DFT results

r2SCAN+rVV10 run on PbCd3Cl8 (space group R-3m) finished: average Bader charge of Pb = 1.32 e, average Bader charge of Cd = 1.22 e, average Bader charge of Cl = -0.62 e
DFT (r2SCAN) run on BaCa2LaAu4 (space group R-3m) finished: average Bader charge of Ba = 1.22 e, average Bader charge of Ca = 1.37 e, average Bader charge of La = 1.49 e, average Bader charge of Au = -1.37 e